MACE-MPA-0 (machine-learned potential) predicts that HfZrNbN₃ [I4mm] has a mean atomic volume of 11.7 Å^3/atom.